Simulation summary

Calculations on the reaction Al* + F* + H(Me2amd)(g) → Al(Me2amd)* + HF(g) (Me2amd = N,N'-dimethylacetamidinate) at a top Al atom (originally bonded to 3 F and 3 O) on fluorinated α-Al2O3(0001) with 10.2 F/nm² (restructured surface, 1.37 nm² supercell) with HSE06-D3(BJ)//r2SCAN+rVV10 (remark: not checked against measurements; the surface has many rebuilt forms, and lower ones may exist) yield an energy change on ligand uptake of -1.67 eV. With r2SCAN on r2SCAN+rVV10 geometries, we obtain for a surface O atom (bonded to H and Hf, and to Fe of the adsorbate; accepting an H bond from O; 0.1 Å above the adsorbate-free surface's top heavy atom) beside the adsorbed product of the step Fe(CO)5 → Fe(CO)4* + CO on hydroxylated (-111) face of monoclinic-phase HfO2 bearing 2.3 terminal and 2.3 bridging OH groups per square nanometer (surface coverage 0.76 nm⁻²) (remark: the product may have lower forms; less sure, as electrons probably drifted into a level that the hole pulls down) a Q_Bader of O (final state, incl. core-hole charge) of -0.83 e. With HSE06, we obtain for the B_C–Va_C pair in cubic diamond (carbon) (net spin moment: 1 μB for charge -2, 0 μB for charge -3) (remark: the pair isn't bound at some charges; an unsure charge correction; such barriers missed their lab check, and real ones can be far lower) a classical activation energy for electron capture at charge -2, from the CC diagram of 0.00 eV and a Marcus-theory energy barrier to electron capture, initial charge -2 of 0.00 eV. Calculations on gaseous InH(NMe2) (name: (dimethylamido)hydridoindium) with G0W0@ωB97X-D3(BJ)//ωB97X-D3(BJ) (remark: not checked against measurements) yield an electron binding energy of occupied level 13, numbered downward from the highest with degenerate levels taken together of 19.7 eV, an electron binding energy of occupied level 14, numbered downward from the highest with degenerate levels taken together of 22.6 eV, an electron binding energy of occupied level 15, numbered downward from the highest with degenerate levels taken together of 24.2 eV and an electron binding energy of occupied level 16, numbered downward from the highest with degenerate levels taken together of 27.1 eV. With LDA, we obtain for few-layer MoS2 (N = 6) with AbA BcB AbA CaC BcB CaC stacking (stacking sequence read from the bottom up, capital letters denote anions) (remark: not checked against measurements) a VBM energy with the top-side vacuum level set to zero of -5.310 eV and a vacuum-aligned CBM (top-side vacuum reference) of -4.610 eV. Calculations on a Zn atom (neighbours O at 1.93, 1.96 and 1.99 Å; H at 1.63 Å; nearest metal In at 3.12 Å; 1.63 Å from the defect) at an O vacancy holding two H (charge +2; as one H on metal and a hydroxyl; the missing O was bonded to 1 In, 1 Ga and 1 Zn; nearest metals Zn at 1.9 Å, Ga at 1.9 Å, In at 2.3 Å, Ga at 3.3 Å and In at 3.7 Å) in amorphous In-Ga-Zn oxide (In:Ga:Zn = 3:2:1) with LAK on r2SCAN geometries (remark: such values missed their lab check; a learned potential made the glass) yield a ⁶⁷Zn NQCC (C_Q) of 15.5 MHz and an asymmetry parameter of the nuclear quadrupole interaction of 0.63. With RPBE//r2SCAN+rVV10, we obtain for the reaction SiCl4 → SiCl3* + Cl* (dissociative adsorption) on bare Pt(111) (1.07 nm² cell) (remark: not checked against measurements; its electronic state is in doubt) an energy of adsorption before reaction, with negative values for bound states of 1.21 eV, a product energy referenced to the separated reactants of 0.32 eV and a reaction energy at the most stable site found, from separated reactants to product of 0.14 eV. Calculations on nickel atoms randomly occupying aluminum lattice sites in scandium trialuminide (Al3Sc) (Pm-3m, No. 221) (Al-site fraction 4%, overall site fraction 2.9/100) with r2SCAN on PBEsol geometries yield an estimated relative weight of Sc states in the Fermi-level PDOS of 65 %, an estimated relative weight of Al states in the Fermi-level PDOS of 24 % and an estimated relative weight of Ni states in the Fermi-level PDOS of 11 %. Calculations on the etch step (*O)2Si(OH)2 + H2O(g) + H2O(g) → (*O)Si(OH)3 + *OH + H2O(g) (H2O breaking the Si-O back bond, with a second H2O as the proton's relay; once the site has reacted with 1 H2O) on Si2N2O (amorphous, surface groups per nm²: 1.7 NH2, 3.4 OH, 3.4 NH) (initial d(Si-O) = 1.61, 1.62, 1.64, 1.65 Å at the reacting Si, 1.65 Å bond broken, cell area 1.18 nm²) with transition-state theory on rev-vdW-DF2//r2SCAN+rVV10 (remark: r2SCAN+rVV10 missed its lab check on barriers; a higher saddle may lie on the way; its edge-sharing tetrahedra may be unusually reactive; one patch of a glass that a learned potential made; one site of one small amorphous model; the reference surface relaxed to a lower form; the surface is metastable, as it has a lower form) yield a log10(k/s⁻¹) for barrier crossing from the adsorbed state at 25 °C of -10.3, a log10(k/s⁻¹) for barrier crossing from the adsorbed state at 250 °C of -0.5 and a log10(k/s⁻¹) for barrier crossing from the adsorbed state at 600 °C of 4.7. With r2SCAN+rVV10, we obtain for the etch reaction BaF2(s) + 2 CO(g) → BaF2(CO)2(g) of bulk BaF2 (Fm-3m) an energy of the overall reaction per atom removed of 3.53 eV. Calculations on a C atom (in C4H10AlO; bonded to H, O and 2 C) of the adsorbed product of the step O-H* + AlMe2(OiPr) → O-AlMe(OiPr)* + CH4 on hydroxylated monoclinic ZrO2(001) surface (7.5 bridging OH/nm²) (surface coverage 0.93 nm⁻²) with HSE06 ΔSCF on r2SCAN+rVV10 geometries (remark: its lab check passed, but had no case like this; the product may have lower forms) yield a C 1s core ionization energy (relative to the vacuum level of the surface with no adsorbate, calibrated using one experimental peak) of 291.04 eV. Calculations on a C atom (bonded to H, 2 C and Ir; one of 5 alike) of intact adsorbed (1,3-cyclohexadiene)(methylcyclopentadienyl)iridium on clean (111) surface of iridium (surface coverage 0.98 nm⁻²) with r2SCAN+rVV10 (remark: partly dissociated, with a bond stretched by over 18%) yield a d_C-H of 1.09 Å, a minimum C–C bond length of 1.42 Å, a length of the longest carbon–carbon bond of 1.51 Å, a d_C-Ir of 2.23 Å and a height above the topmost non-hydrogen atom of the adsorbate-free surface of 3.9 Å. With LAK on r2SCAN geometries, we obtain for InAlP2 (P-4m2) with Ge on 12.5% of the Al sites (1.4×10²¹ cm⁻³) (ordered alloy, periodic array of neutral dopants, at the undoped r2SCAN lattice, no spin-orbit coupling) (remark: not checked against measurements) a ratio of doped to pristine conduction band velocity where EF would lie with one electron per dopant, corrected for the array's zone folding of 0.96, a spectral weight retained by the unfolded CB at the energy that one electron per dopant would fill it to of 90 %, a Ge character of the conduction band at the Fermi level corresponding to one electron per dopant of 10 % and a host CB weight on the substitution site before doping (at EF for one electron per dopant) of 2.8 %. Calculations on a regular Si atom (as a self-trapping site) near the interface of La-doped HfO2/SiO2 on Si(001) (bottom Si(001)/a-SiO2 interface #4, 2.0 Å into the a-SiO2, site bonded to 4 O) with HSE06 (remark: one site in one model) yield a net spin moment of the cell at charge 0 of 0.00 Bohr magnetons. Calculations on a complex of a vanadium-for-Si substitution and a vacant Si site in 4H-silicon carbide (hk configuration on Si sites, total magnetic moment 1 μ_B for q = -2 and 0 μ_B for q = -3) with HSE06 (remark: the spin is unsure; may be a broken-symmetry spin state) yield a transition level ε(2-/3-) measured from the VBM of 2.66 eV and a transition level ε(2-/3-) measured down from the CBM of 0.48 eV. With PBEsol on HSE06 geometries, we obtain for a S_O center in magnesia (MgO) (charge +3, spin 1/2, about C1 symmetry, nucleus: S with 1 O at 1.69 Å and 6 Mg at 2.20 to 2.74 Å, part of the defect and with the most spin) (remark: this charge is never the stable one; the isotropic part lacks core polarization) an isotropic ³³S hyperfine constant of 19.1 MHz and an anisotropic ³³S hyperfine parameter b (A∥ = a + 2b) of 39.2 MHz.